orthorhombic perovskite CaTaO2N: theory against experiment

Band gap: calculated: hybrid DFT (HSE06) 1.85 eV; DFT (PBE) 0.82 eV; DFT (r2SCAN) 1.10 eV | expt.: 2.4 eV (perovskite); 2.48 eV (optical gap, powder, 298 K, approximate absorption onset, UV-Vis reflectance)